First-principles data

compound; system; functional; remark; result
gaseous H3PO4; name: phosphoric acid; B2GP-PLYP-D3(BJ)//ωB97X-D3(BJ); -; vertical ionization energy 11.58 eV
gaseous AlMe(OAc); name: (acetato)(methyl)aluminium; PBE0-D3(BJ)//ωB97X-D3(BJ); not checked against measurements; "vertical ionization energy 7.13 eV; adiabatic ionization energy 6.03 eV; vertical electron affinity 0.39 eV; adiabatic electron affinity 0.78 eV; anion vertical detachment energy 1.25 eV"
gaseous NiI(NH2); name: amidoiodonickel; CCSD(T)//ωB97X-D3(BJ); not checked against measurements; "vertical ionization energy 9.00 eV; adiabatic electron affinity 2.39 eV"
gaseous RuI(CO)3; name: tricarbonyliodoruthenium; r2SCAN-D4//ωB97X-D3(BJ); not checked against measurements; "vertical ionization energy 8.46 eV; adiabatic ionization energy 7.75 eV; adiabatic electron affinity 3.02 eV"
gaseous BF3(PMe3); name: trifluoro(trimethylphosphine)boron; ωB97M-V//ωB97X-D3(BJ); not checked against measurements; "vertical ionization energy 10.19 eV; adiabatic ionization energy (the cation is in loosely held pieces) 8.31 eV"
gaseous WCl3; name: tungsten trichloride; PBE0-D3(BJ)//ωB97X-D3(BJ); not checked against measurements; "vertical ionization energy 8.47 eV; vertical electron affinity 1.34 eV; adiabatic electron affinity 1.79 eV; anion vertical detachment energy 2.58 eV"
gaseous BH2(NHMe); name: (methylamino)borane; ωB97M-V//ωB97X-D3(BJ); -; vertical ionization energy 10.28 eV
gaseous TaBr5; name: tantalum pentabromide; CCSD(T)//ωB97X-D3(BJ); not checked against measurements; "vertical ionization energy 10.04 eV; adiabatic ionization energy (the cation is rearranged) 9.31 eV; vertical electron affinity 2.56 eV; adiabatic electron affinity 2.83 eV; anion vertical detachment energy 2.90 eV"
gaseous NH; name: imidogen; ωB97M-V//ωB97X-D3(BJ); not checked against measurements; "vertical ionization energy 13.48 eV; vertical electron affinity 0.30 eV; adiabatic electron affinity 0.31 eV; anion vertical detachment energy 0.30 eV"
gaseous FeF3; name: iron trifluoride; B2GP-PLYP-D3(BJ)//ωB97X-D3(BJ); "not checked against measurements; spin-contaminated"; vertical ionization energy 14.06 eV
gaseous RuCp(allyl); name: (allyl)(cyclopentadienyl)ruthenium; ωB97M-V//ωB97X-D3(BJ); not checked against measurements; "vertical ionization energy 6.96 eV; adiabatic ionization energy 6.71 eV; vertical electron affinity 0.21 eV; adiabatic electron affinity 0.64 eV; anion vertical detachment energy 0.98 eV"
gaseous ZrF4(CO); name: carbonyltetrafluorozirconium; ωB97M-V//ωB97X-D3(BJ); "not checked against measurements; probably too low, as the hole spreads too widely"; vertical ionization energy 14.14 eV
gaseous MgCp(SMe); name: (cyclopentadienyl)(methanethiolato)magnesium; PBE0-D3(BJ)//ωB97X-D3(BJ); not checked against measurements; "vertical ionization energy 8.05 eV; adiabatic ionization energy 7.93 eV; adiabatic electron affinity 0.35 eV; anion vertical detachment energy 1.07 eV"
gaseous GeOCl2; name: dichlorooxogermanium; B2GP-PLYP-D3(BJ)//ωB97X-D3(BJ); -; vertical ionization energy 11.00 eV
gaseous MnMe(CO)4; name: tetracarbonyl(methyl)manganese; B2GP-PLYP-D3(BJ)//ωB97X-D3(BJ); not checked against measurements; "vertical ionization energy 9.24 eV; vertical electron affinity 2.18 eV"
gaseous GeF(OH)2; name: fluorodihydroxogermanium; B2GP-PLYP-D3(BJ)//ωB97X-D3(BJ); not checked against measurements; "vertical ionization energy 9.61 eV; adiabatic ionization energy 8.38 eV; vertical electron affinity 1.93 eV; adiabatic electron affinity 2.85 eV; anion vertical detachment energy 3.67 eV"
gaseous TaOCl; name: chlorooxotantalum; CCSD(T)//ωB97X-D3(BJ); "not checked against measurements; a ground state's spin is unsure; lacks the spin-orbit correction"; "vertical ionization energy 7.95 eV; adiabatic ionization energy 7.85 eV; vertical electron affinity 1.65 eV; adiabatic electron affinity 1.81 eV"
gaseous Ti(SiH3)Cl3; name: trichloro(silyl)titanium; CCSD(T)//ωB97X-D3(BJ); not checked against measurements; "vertical ionization energy 9.72 eV; adiabatic ionization energy (the cation is rearranged) 7.97 eV; vertical electron affinity 2.00 eV; adiabatic electron affinity 2.55 eV; anion vertical detachment energy 2.97 eV"
gaseous Sb(SH)3; name: tris(sulfanyl)antimony; ωB97M-V//ωB97X-D3(BJ); not checked against measurements; "vertical ionization energy 9.11 eV; adiabatic ionization energy 8.73 eV; vertical electron affinity 0.07 eV; adiabatic electron affinity 1.14 eV; anion vertical detachment energy 2.81 eV"
gaseous SiH(NCO); name: hydrido(isocyanato)silicon; r2SCAN-D4//ωB97X-D3(BJ); not checked against measurements; "vertical ionization energy 8.88 eV; adiabatic ionization energy 8.57 eV; vertical electron affinity 1.24 eV; adiabatic electron affinity 1.40 eV; anion vertical detachment energy 1.55 eV"
gaseous SnF3; name: tin trifluoride; ωB97M-V//ωB97X-D3(BJ); not checked against measurements; "vertical ionization energy 11.21 eV; adiabatic ionization energy 10.14 eV; vertical electron affinity 3.50 eV; adiabatic electron affinity 4.14 eV; anion vertical detachment energy 4.60 eV"
gaseous TaHCl4; name: tetrachlorohydridotantalum; CCSD(T)//ωB97X-D3(BJ); not checked against measurements; "vertical ionization energy 10.81 eV; adiabatic ionization energy 9.62 eV; vertical electron affinity 1.76 eV; adiabatic electron affinity 2.18 eV; anion vertical detachment energy 2.59 eV"
gaseous SiCl2(AsH3); name: (arsine)dichlorosilicon; PBE0-D3(BJ)//ωB97X-D3(BJ); not checked against measurements; "vertical ionization energy 8.50 eV; adiabatic ionization energy 7.76 eV; adiabatic electron affinity (the anion is in loosely held pieces) 1.22 eV; anion vertical detachment energy (the anion is in loosely held pieces) 1.68 eV"
gaseous CoCl2(tmeda); name: dichloro(tetramethylethylenediamine)cobalt; ωB97M-V//ωB97X-D3(BJ); not checked against measurements; "vertical ionization energy 8.23 eV; adiabatic ionization energy 7.96 eV; vertical electron affinity 0.29 eV; adiabatic electron affinity 0.60 eV; anion vertical detachment energy 0.84 eV"
gaseous TiF3(OH); name: trifluoro(hydroxo)titanium; CCSD(T)//ωB97X-D3(BJ); not checked against measurements; "vertical ionization energy 13.19 eV; adiabatic ionization energy 12.16 eV; vertical electron affinity 0.29 eV; adiabatic electron affinity 1.25 eV"
gaseous ZrMeF; name: fluoro(methyl)zirconium; r2SCAN-D4//ωB97X-D3(BJ); "not checked against measurements; a ground state's spin is unsure"; "vertical ionization energy 6.87 eV; adiabatic ionization energy 6.65 eV; vertical electron affinity 0.68 eV; adiabatic electron affinity 0.73 eV"
gaseous PH2(OtBu); name: (tert-butoxy)phosphine; ωB97M-V//ωB97X-D3(BJ); not checked against measurements; "vertical ionization energy 9.48 eV; adiabatic ionization energy 8.40 eV"
gaseous SnHI2; name: hydridodiiodotin; CCSD(T)//ωB97X-D3(BJ); not checked against measurements; "vertical ionization energy 8.16 eV; adiabatic ionization energy 7.56 eV; adiabatic electron affinity 3.36 eV"
gaseous CH2=CF; name: 1-fluorovinyl radical; PBE0-D3(BJ)//ωB97X-D3(BJ); not checked against measurements; "vertical ionization energy 10.51 eV; vertical electron affinity 0.62 eV; anion vertical detachment energy 2.02 eV"
gaseous SnMe3(O2CH); name: (formato)trimethyltin; r2SCAN-D4//ωB97X-D3(BJ); not checked against measurements; "vertical ionization energy 9.27 eV; adiabatic ionization energy 8.33 eV; adiabatic electron affinity (the anion is rearranged) 0.21 eV; anion vertical detachment energy (the anion is rearranged) 1.93 eV"
gaseous SnMe2(vinyl); name: dimethyl(vinyl)tin; ωB97M-V//ωB97X-D3(BJ); not checked against measurements; "vertical ionization energy 7.14 eV; adiabatic ionization energy 6.26 eV; vertical electron affinity 1.02 eV; adiabatic electron affinity 1.70 eV; anion vertical detachment energy 2.18 eV"
gaseous BMe(OEt); name: ethoxo(methyl)boron; r2SCAN-D4//ωB97X-D3(BJ); not checked against measurements; "vertical ionization energy 7.38 eV; adiabatic ionization energy 5.70 eV; adiabatic electron affinity -0.03 eV; anion vertical detachment energy 0.23 eV"